Simulation summary

* bare Pt(111), ordered monolayer of C6H6O (R-OH → RO* + ½ H2, R = phenyl), 4.28 molecules per nm², 2 per cell: r2SCAN+rVV10 on rev-vdW-DF2 geometries (remark: not checked against measurements) grafting energy per molecule from the vapour onto the ungrafted surface (favourable when negative) -0.23 eV, substrate work function before coating 5.84 eV
* pristine Cu(100), ordered monolayer of the carboxylic acid C8H8O2 (R-COOH → RCOO* + ½ H2, R = benzyl), molecular coverage 4.51 nm⁻², 2 per periodic cell: rev-vdW-DF2 (remark: not checked against measurements) grafting energy per molecule from the vapour onto the ungrafted surface (favourable when negative) -1.32 eV, areal reaction energy ΔE/A (uncoated surface and gas as reference, ΔE < 0 favorable) -6.0 eV/nm², substrate work function before coating 4.81 eV
* bare β-Ga2O3(010), ordered monolayer of the thiol C4H10S (R-SH → RS* + H*, R = butyl, H* on a surface anion), 2.91 molecules per nm², 2 per cell: r2SCAN+rVV10 on rev-vdW-DF2 geometries (remark: not checked against measurements; the uncoated surface has a lower, rebuilt form) grafting energy per molecule from the vapour onto the ungrafted surface (favourable when negative) -2.81 eV
* pristine Au(111), ordered monolayer of the thiol C6H5F9S (R-SH → RS* + ½ H2, R = 1H,1H,2H,2H-perfluorohexyl), molecular coverage 3.43 nm⁻², 1 per periodic cell: rev-vdW-DF2 (remark: not checked against measurements; without the metal adatoms that real thiolates bind; without the herringbone reconstruction) grafting energy per molecule from the vapour onto the ungrafted surface (favourable when negative) -1.02 eV, areal reaction energy ΔE/A (uncoated surface and gas as reference, ΔE < 0 favorable) -3.5 eV/nm²
* pristine Ta(110), ordered monolayer of the carboxylic acid C7HF5O2 (R-COOH → RCOO* + ½ H2, R = pentafluorophenyl), molecular coverage 4.35 nm⁻², 2 per periodic cell: BEEF-vdW on rev-vdW-DF2 geometries (remark: not checked against measurements; a carboxylate has bent over, and binds through its carbon too) grafting energy per molecule from the vapour onto the ungrafted surface (favourable when negative) -3.01 eV
* pristine (110) surface of rutile TiO2, ordered monolayer of the alcohol C12H26O (R-OH → RO* + H*, R = dodecyl, H* on a surface anion), molecular coverage 2.61 nm⁻², 1 per periodic cell: r2SCAN+rVV10 on rev-vdW-DF2 geometries (remark: not checked against measurements; sensitive to the slab's thickness) grafting energy per molecule from the vapour onto the ungrafted surface (favourable when negative) -2.18 eV
* pristine AlN(10-10), ordered monolayer of the phosphonic acid C12H11O3P (R-PO(OH)2 → RPO3H* + H*, R = biphenyl-4-yl, H* on a surface anion), molecular coverage 4.32 nm⁻², 2 per periodic cell: r2SCAN+rVV10 on rev-vdW-DF2 geometries (remark: not checked against measurements; protons moved, so the layer isn't quite the equation's product; the molecules pull a cation off the surface, and may etch it) grafting energy per molecule from the vapour onto the ungrafted surface (favourable when negative) -6.56 eV
* pristine GaN(10-10), ordered monolayer of the carboxylic acid C7H6O2 (R-COOH → RCOO* + H*, R = phenyl, H* on a surface anion), molecular coverage 3.04 nm⁻², 1 per periodic cell: r2SCAN+rVV10 on rev-vdW-DF2 geometries (remark: not checked against measurements) grafting energy per molecule from the vapour onto the ungrafted surface (favourable when negative) -4.04 eV
* pristine Rh(111), ordered monolayer of the carboxylic acid C5H10O2 (R-COOH → RCOO* + ½ H2, R = butyl), molecular coverage 4.02 nm⁻², 1 per periodic cell: rev-vdW-DF2 (remark: not checked against measurements) grafting energy per molecule from the vapour onto the ungrafted surface (favourable when negative) -1.13 eV, areal reaction energy ΔE/A (uncoated surface and gas as reference, ΔE < 0 favorable) -4.6 eV/nm², substrate work function before coating 5.46 eV
* pristine RuAl(110), ordered monolayer of the carboxylic acid C5H10O2 (R-COOH → RCOO* + ½ H2, R = butyl), molecular coverage 3.19 nm⁻², 2 per periodic cell: optB88-vdW on rev-vdW-DF2 geometries (remark: not checked against measurements; r2SCAN+rVV10's magnetism here may be an artefact) grafting energy per molecule from the vapour onto the ungrafted surface (favourable when negative) -1.88 eV
* 4H-SiC (0001) bearing a single OH on each uppermost Si atom, ordered monolayer of the silanetriol C6H8O3Si (O-H* + R-Si(OH)3 → O-Si(OH)2R* + H2O, R = phenyl), molecular coverage 4.88 nm⁻², 2 per periodic cell: optB88-vdW on rev-vdW-DF2 geometries (remark: not checked against measurements; on the hexagonally stacked one of this polytype's two terraces; the silanes aren't cross-linked) grafting energy per molecule from the vapour onto the ungrafted surface (favourable when negative) 0.09 eV
* pristine Pd(111), ordered monolayer of the phosphonic acid C8H19O3P (R-PO(OH)2 → RPO3H* + ½ H2, R = octyl), molecular coverage 3.81 nm⁻², 1 per periodic cell: BEEF-vdW on rev-vdW-DF2 geometries (remark: not checked against measurements; r2SCAN+rVV10's magnetism here may be an artefact; without spin, though the layer may be magnetic) grafting energy per molecule from the vapour onto the ungrafted surface (favourable when negative) -0.96 eV